Relaxed structures from a DFT study of the reaction InCH3(g) + NH2* → NH(InH(CH3))* (insertion in a surface bond) at a surface In atom on otherwise H-covered InN(0001)

They can include metastable forms and reference structures, such as a clean host or a free molecule. Learned potentials proposed many of the starting structures, and made any amorphous part.

A slab (B3CF9H22In49N49, net moment 1 μB), relaxed in r2SCAN+rVV10 with the first 45 atoms held:
133
Lattice="12.2549 0 0 -6.1275 10.6131 0 0 0 30" pbc="T T F"
F 3.507 1.156 6
F 9.5 2.459 6
F -0.753 3.46 6
F -2.62 4.693 6
F 3.373 5.997 6
F 5.375 6.998 6
F 3.507 8.231 6
F -2.754 9.535 6
F -0.753 10.536 6
B 4.085 0 6.457
B -2.042 3.538 6.457
B 4.085 7.075 6.457
H 10.213 0 6.987
H 1.021 1.769 6.987
H 7.149 1.769 6.987
H 4.085 3.538 6.987
H 1.021 5.307 6.987
H 7.149 5.307 6.987
H -2.043 7.075 6.987
H -5.106 8.844 6.987
H 1.021 8.844 6.987
N 4.085 0 7.997
N 10.213 0 7.997
N 1.021 1.769 7.997
N 7.149 1.769 7.997
N -2.042 3.538 7.997
N 4.085 3.538 7.997
N 1.021 5.307 7.997
N 7.149 5.307 7.997
N -2.043 7.075 7.997
N 4.085 7.075 7.997
N -5.106 8.844 7.997
N 1.021 8.844 7.997
In 2.042 0 8.685
In 8.17 0 8.685
In -1.021 1.769 8.685
In 5.106 1.769 8.685
In 2.042 3.538 8.685
In 8.17 3.538 8.685
In -1.021 5.307 8.685
In 5.106 5.307 8.685
In -4.085 7.075 8.685
In 2.042 7.075 8.685
In -1.021 8.844 8.685
In 5.106 8.844 8.685
N 2.03 0 10.843
N 8.169 0.001 10.839
N 5.107 1.779 10.848
N 2.042 3.536 10.83
N -4.086 7.079 10.829
N -1.019 8.836 10.847
N -1.014 1.771 10.851
N 8.171 3.54 10.856
N -1.02 5.309 10.852
N 5.109 5.305 10.853
N 2.041 7.074 10.856
N 5.113 8.844 10.85
In 4.078 0.001 11.522
In 10.221 0.001 11.529
In 7.145 1.773 11.544
In 4.078 3.541 11.547
In 1.021 5.3 11.542
In 7.152 5.314 11.541
In -2.049 7.073 11.545
In 1.018 8.841 11.544
In 1.027 1.769 11.553
In -2.038 3.538 11.559
In 4.089 7.077 11.554
In -5.101 8.844 11.555
N 4.067 -0.001 13.693
N 10.226 -0.001 13.685
N 1.036 1.771 13.708
N 7.139 1.77 13.714
N 4.064 3.539 13.706
N 1.022 5.29 13.702
N 7.157 5.321 13.7
N -2.063 7.073 13.7
N -5.093 8.837 13.71
N 1.015 8.843 13.714
N -2.034 3.536 13.767
N 4.092 7.075 13.76
In 8.191 0.001 14.354
In -0.99 1.736 14.396
In 5.079 1.769 14.373
In 8.145 3.552 14.371
In -1.005 5.347 14.396
In 5.128 5.27 14.388
In 2.018 7.057 14.366
In -1.047 8.841 14.368
In 5.135 8.874 14.395
In -4.097 10.611 14.422
In 2.035 3.534 14.453
In 8.167 7.077 14.457
N 8.202 0.003 16.515
N -1.04 8.827 16.533
N 11.257 1.726 16.587
N 5.087 1.778 16.55
N 2.017 3.546 16.598
N 8.149 3.55 16.59
N -1.004 5.35 16.587
N 5.144 5.28 16.581
N 2.017 7.059 16.584
N 8.169 7.072 16.595
N 5.126 8.887 16.586
N -4.113 10.61 16.575
In -2.016 3.535 16.903
In 4.104 7.076 16.906
In 7.135 1.752 17.115
In 1.006 8.862 17.096
In -2.066 10.608 17.164
In 10.204 0 17.398
In 1.045 1.767 17.407
In 4.059 3.541 17.389
In 1.022 5.281 17.43
In 7.162 5.338 17.427
In -2.065 7.086 17.385
In -5.085 8.839 17.4
H 0.938 9.154 19.042
H 10.012 0.003 19.138
H 7.045 1.39 19.056
H -1.976 7.231 19.131
H -5.08 8.859 19.146
H 1.029 1.724 19.153
H 7.189 5.239 19.166
H 0.983 5.409 19.166
N -1.79 10.517 19.371
H -2.22 9.65 19.694
H 3.795 0.651 19.801
In 0.29 10.567 20.05
C 0.664 10.576 22.161
H 1.731 10.458 22.339
H 6.454 0.908 22.584
H 0.122 9.754 22.625

A slab (B3CF9H22In49N49), relaxed in r2SCAN+rVV10 with the first 45 atoms held:
133
Lattice="12.2549 0 0 -6.1275 10.6131 0 0 0 30" pbc="T T F"
F 3.507 1.156 6
F 9.5 2.459 6
F -0.753 3.46 6
F -2.62 4.693 6
F 3.373 5.997 6
F 5.375 6.998 6
F 3.507 8.231 6
F -2.754 9.535 6
F -0.753 10.536 6
B 4.085 0 6.457
B -2.042 3.538 6.457
B 4.085 7.075 6.457
H 10.213 0 6.987
H 1.021 1.769 6.987
H 7.149 1.769 6.987
H 4.085 3.538 6.987
H 1.021 5.307 6.987
H 7.149 5.307 6.987
H -2.043 7.075 6.987
H -5.106 8.844 6.987
H 1.021 8.844 6.987
N 4.085 0 7.997
N 10.213 0 7.997
N 1.021 1.769 7.997
N 7.149 1.769 7.997
N -2.042 3.538 7.997
N 4.085 3.538 7.997
N 1.021 5.307 7.997
N 7.149 5.307 7.997
N -2.043 7.075 7.997
N 4.085 7.075 7.997
N -5.106 8.844 7.997
N 1.021 8.844 7.997
In 2.042 0 8.685
In 8.17 0 8.685
In -1.021 1.769 8.685
In 5.106 1.769 8.685
In 2.042 3.538 8.685
In 8.17 3.538 8.685
In -1.021 5.307 8.685
In 5.106 5.307 8.685
In -4.085 7.075 8.685
In 2.042 7.075 8.685
In -1.021 8.844 8.685
In 5.106 8.844 8.685
N 2.032 -0.001 10.847
N 8.17 0 10.829
N 2.048 3.538 10.838
N 8.171 3.529 10.85
N -4.084 7.079 10.837
N 2.036 7.079 10.847
N -1.012 8.837 10.848
N 5.111 1.783 10.853
N 11.232 1.766 10.852
N -1.022 5.305 10.856
N 5.101 5.299 10.857
N 5.105 8.85 10.853
In 4.086 0.001 11.516
In 10.205 0.003 11.549
In 1.018 1.771 11.537
In 7.153 1.762 11.549
In 1.025 5.31 11.537
In 7.151 5.299 11.521
In -2.038 7.076 11.544
In 4.079 7.078 11.544
In 7.143 8.847 11.548
In 4.082 3.536 11.574
In 10.211 3.533 11.561
In 1.029 8.849 11.551
N 4.087 0.001 13.692
N 10.196 0.004 13.71
N 1.02 1.774 13.697
N 7.16 1.751 13.711
N 1.028 5.312 13.7
N 7.157 5.296 13.679
N -2.037 7.081 13.716
N 4.074 7.081 13.744
N 7.144 8.847 13.72
N 1.039 8.86 13.709
N 4.076 3.535 13.768
N 10.21 3.529 13.772
In 2.047 0.015 14.371
In 5.13 1.746 14.381
In 11.252 1.73 14.404
In 2.003 3.541 14.408
In 8.131 3.529 14.402
In -0.999 5.321 14.371
In 5.136 5.317 14.366
In 2.011 7.083 14.415
In 8.163 7.06 14.355
In -1 8.857 14.37
In 5.097 8.87 14.387
In 8.175 0 14.466
N 2.031 0.015 16.542
N 8.161 7.046 16.52
N -0.996 8.849 16.538
N 8.173 0.006 16.61
N -0.994 1.728 16.6
N 5.132 1.752 16.586
N 1.993 3.542 16.593
N 8.128 3.536 16.598
N -0.989 5.318 16.592
N 5.161 5.311 16.598
N 1.996 7.081 16.605
N 5.095 8.879 16.603
In 10.21 3.519 16.927
In 4.069 3.534 16.98
In 4.063 7.079 17.039
In -2.045 7.094 17.105
In -5.095 8.835 17.111
In -2.05 10.598 17.17
In 10.181 0.013 17.438
In 7.163 1.749 17.42
In 1.028 1.756 17.398
In 1.033 5.311 17.44
In 7.186 5.315 17.415
In 1.02 8.873 17.397
H 1.171 1.657 19.146
H -2.287 7.303 19.057
H -4.753 8.73 19.061
H 0.835 8.881 19.143
H 10.262 0.005 19.181
H 7.068 1.774 19.167
H 0.962 5.299 19.183
H 7.262 5.476 19.16
N -2.182 10.373 19.379
H 3.455 0.568 19.759
H -1.24 10.406 19.764
In -3.204 8.556 20.063
C -3.36 8.275 22.184
H -3.806 7.305 22.392
H -2.366 8.321 22.626
H -3.984 9.061 22.606

A slab (B3CF9H22In49N49), relaxed in r2SCAN+rVV10 with the first 45 atoms held:
133
Lattice="12.2549 0 0 -6.1275 10.6131 0 0 0 30" pbc="T T F"
F 3.507 1.156 6
F 9.5 2.459 6
F -0.753 3.46 6
F -2.62 4.693 6
F 3.373 5.997 6
F 5.375 6.998 6
F 3.507 8.231 6
F -2.754 9.535 6
F -0.753 10.536 6
B 4.085 0 6.457
B -2.042 3.538 6.457
B 4.085 7.075 6.457
H 10.213 0 6.987
H 1.021 1.769 6.987
H 7.149 1.769 6.987
H 4.085 3.538 6.987
H 1.021 5.307 6.987
H 7.149 5.307 6.987
H -2.043 7.075 6.987
H -5.106 8.844 6.987
H 1.021 8.844 6.987
N 4.085 0 7.997
N 10.213 0 7.997
N 1.021 1.769 7.997
N 7.149 1.769 7.997
N -2.042 3.538 7.997
N 4.085 3.538 7.997
N 1.021 5.307 7.997
N 7.149 5.307 7.997
N -2.043 7.075 7.997
N 4.085 7.075 7.997
N -5.106 8.844 7.997
N 1.021 8.844 7.997
In 2.042 0 8.685
In 8.17 0 8.685
In -1.021 1.769 8.685
In 5.106 1.769 8.685
In 2.042 3.538 8.685
In 8.17 3.538 8.685
In -1.021 5.307 8.685
In 5.106 5.307 8.685
In -4.085 7.075 8.685
In 2.042 7.075 8.685
In -1.021 8.844 8.685
In 5.106 8.844 8.685
N 2.029 -0.001 10.841
N 8.169 0 10.838
N 5.106 1.78 10.848
N 2.042 3.536 10.83
N -4.086 7.08 10.828
N -1.019 8.836 10.847
N 5.113 8.844 10.849
N -1.015 1.771 10.851
N 8.17 3.539 10.854
N -1.022 5.308 10.852
N 5.109 5.303 10.852
N 2.04 7.073 10.853
In 4.077 0 11.523
In 10.221 0 11.531
In 7.144 1.773 11.544
In 1.021 5.3 11.543
In 7.153 5.314 11.541
In -2.049 7.073 11.545
In 1.018 8.84 11.547
In 1.028 1.769 11.554
In -2.039 3.537 11.56
In 4.078 3.542 11.553
In 4.088 7.077 11.552
In -5.102 8.844 11.557
N 4.067 0 13.691
N 1.037 1.772 13.709
N 7.139 1.771 13.714
N 4.065 3.542 13.715
N 1.023 5.291 13.702
N 7.16 5.322 13.697
N -2.062 7.076 13.699
N -5.096 8.838 13.712
N 1.017 8.843 13.716
N 4.098 10.611 13.687
N -2.034 3.536 13.768
N 4.093 7.074 13.752
In 8.191 0.003 14.356
In -0.989 1.735 14.395
In 5.08 1.767 14.378
In 8.142 3.553 14.373
In -1.005 5.349 14.395
In 5.133 5.278 14.393
In 2.023 7.057 14.37
In -1.046 8.844 14.37
In 5.132 8.868 14.402
In -4.096 10.611 14.424
In 2.031 3.536 14.456
In -4.088 7.078 14.456
N 8.199 0.006 16.517
N -1.041 8.826 16.534
N 11.255 1.721 16.585
N 5.081 1.779 16.566
N 2.015 3.548 16.611
N 8.152 3.548 16.592
N -1.007 5.35 16.582
N 5.155 5.282 16.591
N -4.082 7.073 16.593
N 2.015 7.058 16.586
N 5.118 8.883 16.589
N -4.116 10.605 16.579
In -2.012 3.533 16.894
In 4.099 7.073 16.945
In 7.133 1.755 17.124
In 1.006 8.864 17.093
In -2.07 10.603 17.172
In 4.061 3.552 17.345
In 1.041 1.761 17.411
In 1.014 5.286 17.435
In 7.174 5.339 17.433
In -2.065 7.085 17.385
In -5.092 8.833 17.399
In 4.074 10.612 17.399
H 0.952 9.141 19.043
H 10.005 0.005 19.139
H 7.055 1.374 19.067
H -1.972 7.227 19.13
H -5.092 8.85 19.145
H 0.993 1.712 19.157
H 7.255 5.268 19.171
H 0.927 5.423 19.169
N -1.78 10.485 19.377
H -2.19 9.603 19.685
H 3.79 0.598 19.824
In 0.302 10.547 20.054
C 0.661 10.552 22.168
H 1.733 10.543 22.352
H 6.351 0.834 22.607
H 0.207 9.668 22.611

A slab (B3CF9H22In49N49, net moment 1 μB), relaxed in r2SCAN+rVV10 with the first 45 atoms held:
133
Lattice="12.2549 0 0 -6.1275 10.6131 0 0 0 30" pbc="T T F"
F 3.507 1.156 6
F 9.5 2.459 6
F -0.753 3.46 6
F -2.62 4.693 6
F 3.373 5.997 6
F 5.375 6.998 6
F 3.507 8.231 6
F -2.754 9.535 6
F -0.753 10.536 6
B 4.085 0 6.457
B -2.042 3.538 6.457
B 4.085 7.075 6.457
H 10.213 0 6.987
H 1.021 1.769 6.987
H 7.149 1.769 6.987
H 4.085 3.538 6.987
H 1.021 5.307 6.987
H 7.149 5.307 6.987
H -2.043 7.075 6.987
H -5.106 8.844 6.987
H 1.021 8.844 6.987
N 4.085 0 7.997
N 10.213 0 7.997
N 1.021 1.769 7.997
N 7.149 1.769 7.997
N -2.042 3.538 7.997
N 4.085 3.538 7.997
N 1.021 5.307 7.997
N 7.149 5.307 7.997
N -2.043 7.075 7.997
N 4.085 7.075 7.997
N -5.106 8.844 7.997
N 1.021 8.844 7.997
In 2.042 0 8.685
In 8.17 0 8.685
In -1.021 1.769 8.685
In 5.106 1.769 8.685
In 2.042 3.538 8.685
In 8.17 3.538 8.685
In -1.021 5.307 8.685
In 5.106 5.307 8.685
In -4.085 7.075 8.685
In 2.042 7.075 8.685
In -1.021 8.844 8.685
In 5.106 8.844 8.685
N 2.03 0 10.843
N 8.169 0.001 10.839
N 5.107 1.779 10.848
N 2.042 3.536 10.83
N -4.086 7.079 10.829
N -1.019 8.837 10.847
N -1.014 1.771 10.851
N 8.171 3.54 10.856
N -1.02 5.309 10.852
N 5.109 5.305 10.853
N 2.041 7.074 10.856
N 5.113 8.844 10.85
In 4.078 0.001 11.522
In 10.221 0.001 11.529
In 7.145 1.773 11.544
In 4.078 3.541 11.547
In 1.021 5.3 11.542
In 7.152 5.314 11.541
In -2.049 7.073 11.545
In 1.018 8.841 11.544
In 1.027 1.769 11.553
In -2.038 3.538 11.559
In 4.089 7.077 11.555
In -5.101 8.844 11.555
N 4.067 -0.001 13.693
N 10.226 -0.001 13.685
N 1.036 1.771 13.708
N 7.139 1.77 13.714
N 4.064 3.539 13.706
N 1.022 5.29 13.702
N 7.157 5.321 13.7
N -2.063 7.073 13.7
N -5.093 8.837 13.71
N 1.015 8.843 13.714
N -2.034 3.536 13.766
N 4.092 7.075 13.76
In 8.191 0.001 14.354
In -0.99 1.736 14.395
In 5.079 1.769 14.373
In 8.145 3.552 14.371
In -1.005 5.347 14.396
In 5.128 5.27 14.389
In 2.018 7.057 14.366
In -1.047 8.842 14.368
In 5.135 8.874 14.395
In -4.097 10.611 14.422
In 2.035 3.534 14.453
In 8.167 7.077 14.457
N 8.202 0.003 16.515
N -1.04 8.827 16.533
N -0.997 1.726 16.587
N 5.087 1.778 16.55
N 2.017 3.547 16.598
N 8.149 3.55 16.59
N -1.004 5.35 16.587
N 5.144 5.28 16.581
N 2.017 7.059 16.584
N 8.169 7.072 16.595
N 5.126 8.887 16.586
N -4.113 10.61 16.575
In -2.016 3.535 16.903
In 4.104 7.076 16.906
In 7.135 1.752 17.115
In 1.006 8.862 17.096
In -2.066 10.608 17.164
In 10.204 0.001 17.398
In 1.045 1.767 17.407
In 4.059 3.541 17.389
In 1.021 5.281 17.43
In 7.162 5.338 17.427
In -2.065 7.086 17.385
In -5.085 8.839 17.4
H 0.938 9.154 19.043
H 10.012 0.003 19.138
H 7.044 1.391 19.056
H -1.976 7.231 19.13
H -5.08 8.859 19.146
H 1.029 1.724 19.153
H 7.187 5.239 19.166
H 0.983 5.409 19.167
N -1.79 10.516 19.371
H -2.219 9.648 19.693
H 3.794 0.649 19.801
In 0.289 10.567 20.05
C 0.664 10.579 22.161
H 1.737 10.574 22.337
H 6.353 0.86 22.601
H 0.215 9.694 22.609

A slab (B3CF9H22In49N49), relaxed in r2SCAN+rVV10 with the first 45 atoms held:
133
Lattice="12.2549 0 0 -6.1275 10.6131 0 0 0 30" pbc="T T F"
F 3.507 1.156 6
F 9.5 2.459 6
F -0.753 3.46 6
F -2.62 4.693 6
F 3.373 5.997 6
F 5.375 6.998 6
F 3.507 8.231 6
F -2.754 9.535 6
F -0.753 10.536 6
B 4.085 0 6.457
B -2.042 3.538 6.457
B 4.085 7.075 6.457
H 10.213 0 6.987
H 1.021 1.769 6.987
H 7.149 1.769 6.987
H 4.085 3.538 6.987
H 1.021 5.307 6.987
H 7.149 5.307 6.987
H -2.043 7.075 6.987
H -5.106 8.844 6.987
H 1.021 8.844 6.987
N 4.085 0 7.997
N 10.213 0 7.997
N 1.021 1.769 7.997
N 7.149 1.769 7.997
N -2.042 3.538 7.997
N 4.085 3.538 7.997
N 1.021 5.307 7.997
N 7.149 5.307 7.997
N -2.043 7.075 7.997
N 4.085 7.075 7.997
N -5.106 8.844 7.997
N 1.021 8.844 7.997
In 2.042 0 8.685
In 8.17 0 8.685
In -1.021 1.769 8.685
In 5.106 1.769 8.685
In 2.042 3.538 8.685
In 8.17 3.538 8.685
In -1.021 5.307 8.685
In 5.106 5.307 8.685
In -4.085 7.075 8.685
In 2.042 7.075 8.685
In -1.021 8.844 8.685
In 5.106 8.844 8.685
N 5.113 1.773 10.839
N 11.233 1.766 10.85
N 2.042 3.537 10.829
N -1.026 5.311 10.848
N 5.11 5.307 10.847
N -4.085 7.075 10.829
N 2.043 7.082 10.848
N -1.016 8.835 10.839
N -4.092 10.609 10.84
N 2.043 10.612 10.828
N 8.167 3.539 10.851
N 5.107 8.846 10.852
In 1.023 1.764 11.546
In 7.15 1.766 11.549
In 4.089 3.536 11.539
In 1.019 5.311 11.532
In -2.04 10.61 11.531
In -2.043 3.538 11.56
In 7.15 5.31 11.553
In -2.046 7.082 11.555
In 4.086 7.074 11.565
In -5.104 8.842 11.552
In 1.018 8.849 11.555
In 4.081 10.612 11.55
N 1.032 1.765 13.695
N 7.153 1.755 13.693
N 4.085 3.528 13.681
N 1.019 5.314 13.677
N 7.15 5.315 13.705
N -2.056 7.089 13.703
N -5.095 8.834 13.699
N 1.016 8.861 13.703
N -2.038 10.607 13.687
N 4.076 10.612 13.703
N -2.042 3.538 13.755
N 4.087 7.07 13.76
In -0.998 1.738 14.388
In 5.109 1.763 14.402
In 2.045 3.55 14.39
In 8.128 3.53 14.393
In -1.006 5.349 14.387
In 5.118 5.259 14.405
In 2.001 7.085 14.391
In -1.023 8.847 14.429
In 5.132 8.873 14.397
In -4.074 10.604 14.399
In 8.168 0.001 14.455
In -4.086 7.074 14.457
N 5.126 1.783 16.529
N 2.036 3.57 16.504
N -4.094 10.602 16.544
N 8.182 0.002 16.583
N -0.998 1.74 16.587
N 8.135 3.537 16.571
N 5.113 5.256 16.598
N -1.005 5.35 16.563
N 1.999 7.082 16.569
N 8.161 7.07 16.586
N -1.015 8.831 16.572
N 5.125 8.872 16.576
In -2.043 3.551 16.883
In 4.079 7.071 16.888
In 4.096 0.009 17.197
In 1.07 1.788 17.235
In 7.134 1.749 17.372
In 4.06 3.508 17.393
In 1.032 5.287 17.374
In 7.162 5.323 17.411
In -2.059 7.097 17.395
In -5.085 8.841 17.383
In 1.011 8.869 17.39
In 4.059 10.605 17.413
H 10.287 0.031 19.145
H 7.072 1.763 19.116
H 1.391 1.873 19.055
H 1.039 5.23 19.115
H 7.112 5.264 19.146
H -2.037 7.068 19.132
H -5.061 8.936 19.123
H 1.01 8.858 19.13
N 3.96 0.286 19.357
H 4.874 0.13 19.778
In 3.267 2.403 19.818
H -2.785 10.208 19.779
C 2.85 2.462 21.934
H 2.358 1.536 22.227
H 2.209 3.309 22.172
H 3.791 2.561 22.474
